- Ir5Mn (P2/m): r²SCAN density 20.00 g/cm³, energy above competing phases 18 meV/atom, cohesive energy 6.64 eV/atom, states at Fermi level 0.77 per eV per atom
- Mg2Cu8GdLiSi4Te4Se12 (Pm): HSEsol density 5.23 g/cm³, energy above competing phases 43 meV/atom
- BeZnPb4Si4O14 (P-4): r²SCAN density 6.34 g/cm³, energy above competing phases 19 meV/atom, cohesive energy 5.47 eV/atom
- YBa7F17 (F-43m): r²SCAN density 5.03 g/cm³, energy above competing phases 19 meV/atom, cohesive energy 5.56 eV/atom
- CaSb2O4 (P21/m): r²SCAN density 4.81 g/cm³, cohesive energy 4.67 eV/atom
- PtNiO3 (R3c): r²SCAN+U density 9.61 g/cm³, energy above competing phases 21 meV/atom
- AlCd2LiTe4 (I-4): r²SCAN density 4.93 g/cm³, energy above competing phases 3 meV/atom, cohesive energy 2.76 eV/atom
- Rh3GaSb (P3m1): r²SCAN density 10.11 g/cm³, energy above competing phases 80 meV/atom, cohesive energy 4.76 eV/atom, states at Fermi level 0.30 per eV per atom
- WC (Fm-3m), no spin: r²SCAN density 15.65 g/cm³, cohesive energy 7.48 eV/atom, states at Fermi level 0.498 per eV per atom; vs measured: WC (P-6m2): density = 15.8 g/cm³ (ceramic, sintered); WC (hexagonal, P-6m2): cohesive energy = 8.31 eV per atom (atomization energy from thermochemical data at 298 K)
- K2Au3Si4O8 (P-1): r²SCAN density 5.17 g/cm³, energy above competing phases 206 meV/atom, cohesive energy 5.21 eV/atom, states at Fermi level 0.05 per eV per atom
- PtRaSi (P2_13): r²SCAN density 9.60 g/cm³, energy above competing phases -186 meV/atom, cohesive energy 4.89 eV/atom, states at Fermi level 0.21 per eV per atom
- PtPd2Ge3 (Pnma): r²SCAN density 10.66 g/cm³, energy above competing phases 1 meV/atom, cohesive energy 4.70 eV/atom, states at Fermi level 0.26 per eV per atom
- CrTeO6 (P21), no spin: r²SCAN+rVV10 density 4.43 g/cm³, cohesive energy 4.21 eV/atom
- B2 PdLu: r²SCAN+rVV10 density 11.90 g/cm³, energy above competing phases -52 meV/atom, cohesive energy 5.46 eV/atom, states at Fermi level 0.51 per eV per atom
- Pt2Ni3Co (C2/m): r²SCAN density 13.79 g/cm³, energy above competing phases 105 meV/atom, cohesive energy 5.02 eV/atom, states at Fermi level 0.87 per eV per atom
- MoCu3AsSe3 (Pma2): r²SCAN density 5.70 g/cm³, energy above competing phases 11 meV/atom, cohesive energy 3.80 eV/atom
- Cd4Zr5 (P4/mmm): GGA-PBEsol density 8.04 g/cm³, energy above competing phases 31 meV/atom, states at Fermi level 0.98 per eV per atom
- SrBa2Cs2O4 (R3m): r²SCAN+rVV10 density 5.51 g/cm³, energy above competing phases 26 meV/atom, cohesive energy 4.46 eV/atom
- TaCr11Ca12O48 (C222): r²SCAN+U density 3.35 g/cm³, energy above competing phases 34 meV/atom
- Hg2W8V4Ti (C2/m): r²SCAN density 14.46 g/cm³, energy above competing phases 28 meV/atom, cohesive energy 5.93 eV/atom, states at Fermi level 0.50 per eV per atom
- MoLu3La3Sb2 (P-62m): r²SCAN density 8.00 g/cm³, energy above competing phases 30 meV/atom, cohesive energy 4.62 eV/atom, states at Fermi level 0.71 per eV per atom
- NbTiAlO6 (Cmmm): r²SCAN density 4.71 g/cm³, energy above competing phases 42 meV/atom, cohesive energy 6.66 eV/atom
- ordered Hg0.75Cd0.25S (I-42m): r²SCAN+rVV10 density 6.87 g/cm³, energy above competing phases 35 meV/atom, cohesive energy 2.33 eV/atom
- ordered LaGa0.5Al0.5O3 (C2/m): r²SCAN density 6.89 g/cm³, cohesive energy 6.42 eV/atom
- Cs6C32Te9 (Pmm2): r²SCAN+rVV10 density 3.90 g/cm³, cohesive energy 6.08 eV/atom, states at Fermi level 0.102 per eV per atom
- Zr6TaIn3C6Bi2 (P2/m): r²SCAN+rVV10 density 8.16 g/cm³, energy above competing phases 28 meV/atom, cohesive energy 6.48 eV/atom, states at Fermi level 0.28 per eV per atom
- scheelite-type barium molybdate (I4_1/a): r²SCAN density 4.91 g/cm³, energy above competing phases -116 meV/atom, cohesive energy 5.93 eV/atom; vs measured: density = 4.975 g/cm³ (298 K)
- brookite titanium dioxide: r²SCAN density 4.12 g/cm³, energy above competing phases -146 meV/atom, cohesive energy 6.78 eV/atom; vs measured: density = 4.14 g/cm³ (brookite); TiO2 (phase not stated): cohesive energy = 6.45 eV per atom (heats of formation)
- Co10Fe2K3As36 (P-3): r²SCAN density 6.83 g/cm³, energy above competing phases 22 meV/atom, cohesive energy 3.48 eV/atom, states at Fermi level 0.25 per eV per atom
- Rh5In3 (Cmmm): r²SCAN density 11.26 g/cm³, energy above competing phases 70 meV/atom, cohesive energy 4.62 eV/atom, states at Fermi level 0.66 per eV per atom
- Lu15MgTi7SbO40 (P1): r²SCANh density 7.05 g/cm³, energy above competing phases 73 meV/atom
- Y2LiNa2B3N6 (Pn-3m): r²SCAN density 3.44 g/cm³, energy above competing phases 112 meV/atom, cohesive energy 5.40 eV/atom